Simulation summary

Li₂FeO₄ (Fd3̄m, #227), start: r²SCAN; G0W0@r2SCAN; band gap by G0W0 from r2SCAN 2.39 eV; least direct gap within one spin by G0W0 from r2SCAN 2.39 eV; splitting of the conduction edge between the spins by G0W0 from r2SCAN 0.00 eV; splitting of the valence edge between the spins by G0W0 from r2SCAN 0.00 eV
Cu(BF₄)F₂ (C2/m, #12), start: r²SCAN; G0W0@r2SCAN; band gap by G0W0 from r2SCAN 3.05 eV; least direct gap within one spin by G0W0 from r2SCAN 3.09 eV; splitting of the conduction edge between the spins by G0W0 from r2SCAN 0.00 eV; splitting of the valence edge between the spins by G0W0 from r2SCAN 0.00 eV